Computed values

With DFT (LDA), we obtain for Cu3TaS2Te2 in Cmm2 (+1.5% uniaxial strain parallel to [010]) a calculated band gap of 1.16 eV. Calculations on ScBi3S6 in R-3 with GW (G₀W₀@HSE06) yield a calculated band gap of 2.62 eV. With DD-RSH-CAM, we obtain for Ag2AlGaS4 in I-4 a calculated band gap of 3.32 eV. With HISS, we obtain for CaCu2SiS4 in I-42m (cell parameters taken from SrCu2SiS4) a calculated band gap of 3.12 eV.